First-principles data

Mg2SeTe (R3m); PET-OMat-S (machine-learned potential); lowest optical phonon frequency at Γ (imaginary shown as negative) 43.21 cm⁻¹